Computed values

When the gas-phase silylation MoO2Cl2 + SiHCl3 → MoO2(SiCl3)Cl + HCl is calculated with ωB97X-D3(BJ) (remark: a species has a lower, rearranged form), the length of the new molybdenum–silicon bond in the first reaction product is 2.53 Å, the Mayer bond order (MBO) of the newly formed Mo–Si bond in the first product is 0.89 and the Hirshfeld atomic charge of molybdenum in product 1 is 0.77 e.